When Al4IrRh [P4/mmm, #123] is calculated with revTPSS, the N(E) within ~0.4 eV of E_F is 0.350 states/eV per atom. We ran PBEsol on a neutral Ca-on-Ta antisite (site 2 of 2) in Ca3TaO6 [R-3] (40-atom cell) and found that its N(E) within ~0.4 eV of E_F is 1.019 states/eV per atom. When the neutral Vac_V defect in Au2VTi5 [P-4m2, #115] (simulation box of 32 atoms) is calculated with vdW-DF-C09, the N(E) within ~0.4 eV of E_F is 1.144 states/eV per atom. When the neutral N_i defect in AgAu5 [P4/mmm, #123] (simulation box of 24 atoms) is calculated with HSE06, the N(E) within ~0.4 eV of E_F is 0.258 states/eV per atom. We ran PBEsol on Zn2CoFeHf8 [I4/mmm, #139] and found that its N(E) within ~0.4 eV of E_F is 0.755 states/eV per atom, its spin polarization around the Fermi energy is -4.95 %, its polycrystalline shear modulus in the Voigt-Reuss-Hill approximation is 59.65 GPa, its Hill-averaged Young's modulus is 155.3 GPa, its ω_max(Γ) of the simulation cell is 180.0 1/cm and its maximum local spin moment is 0.735 μ_B. We ran r2SCAN+SOC on the neutral V_Ta defect in Mo3Ta2 [R-3m, #166] (simulation box of 35 atoms) and found that its N(E) within ~0.4 eV of E_F is 0.616 states/eV per atom. We ran SOGGA on GaPdF6 [P-1, #2] and found that its N(E) within ~0.4 eV of E_F is 0.405 states/eV per atom. When the neutral V_Si defect (site 2 of 4) in Ti5W3Si8 [Pmm2, #25] (simulation box of 32 atoms) is calculated with PBEsol, the N(E) within ~0.4 eV of E_F is 0.634 states/eV per atom. We ran r2SCAN on CuO [I4/m, #87] and found that its N(E) within ~0.4 eV of E_F is 0.540 states/eV per atom. We ran PBEsol on the Ca_Sc defect (8-fold site) in Sc5Si3 [P63/mcm, #193] (1 out of 30) and found that its N(E) within ~0.4 eV of E_F is 0.680 states/eV per atom. We ran vdW-DF2 on ZnMg14Si [P-6m2, #187] and found that its N(E) within ~0.4 eV of E_F is 0.407 states/eV per atom. We ran GAM on a neutral Nb-on-Ti antisite in TiNbWN3 [P3m1] (24-atom cell) and found that its N(E) within ~0.4 eV of E_F is 0.192 states/eV per atom. We ran HISS on SrCuGaSi2 [I-4m2] and found that its N(E) within ~0.4 eV of E_F is 0.136 states/eV per atom. We ran r2SCAN on Nb3Ta2Ge [Cmmm, #65] and found that its N(E) within ~0.4 eV of E_F is 0.812 states/eV per atom and its alloy formation enthalpy from the Cmmm parent compounds Nb5Ge and Ta5Ge is -2.009 meV/atom. We ran LDA on ordered Zr0.5Ti0.5Se2 [P2/m, #10] and found that its N(E) within ~0.4 eV of E_F is 0.309 states/eV per atom. When Zn2Ag9Sr3 [Immm, #71] is calculated with HSE06, the N(E) within ~0.4 eV of E_F is 0.334 states/eV per atom. When Cr23C6 [Fm-3m, #225] is calculated with MS0, the N(E) within ~0.4 eV of E_F is 0.724 states/eV per atom. When TiZrSe3Te [P3m1, #156] is calculated with HSE06+D3(BJ) (remark: doubtful), the N(E) within ~0.4 eV of E_F is 0.166 states/eV per atom. We ran SCAN+rVV10 on the P_Sb defect in MgBa2SbO6 [Fm-3m, #225] (1 out of 4) (remark: doubtful: the average over energy may be far from the value at the Fermi level itself, and can even change the other way) and found that its N(E) within ~0.4 eV of E_F is 0.543 states/eV per atom. We ran r2SCAN on Al6CuTi7 [P2/m, #10] and found that its N(E) within ~0.4 eV of E_F is 0.856 states/eV per atom. We ran PBEsol on TlFe2Se2 [I4/mmm, #139] (remark: doubtful: it relaxed to a cell whose proportions differ from the given one's by over 8%) and found that its N(E) within ~0.4 eV of E_F is 0.626 states/eV per atom, its spin polarization around the Fermi energy is 12.32 % and its maximum local spin moment is 2.598 μ_B. We ran PBEsol+D3(BJ)+U on BaSi2 [P6/mmm, #191] and found that its N(E) within ~0.4 eV of E_F is 0.524 states/eV per atom. We ran HSE06 on L12 Pd3V (remark: doubtful: the average over energy may be far from the value at the Fermi level itself, and can even change the other way) and found that its N(E) within ~0.4 eV of E_F is 0.773 states/eV per atom and its spin polarization around the Fermi energy is 34.67 %. We ran r2SCAN on the Si_In defect (4-fold site) in Al4In3AuBa2 [P-4m2, #115] (6.67% Si substitution) and found that its N(E) within ~0.4 eV of E_F is 0.374 states/eV per atom.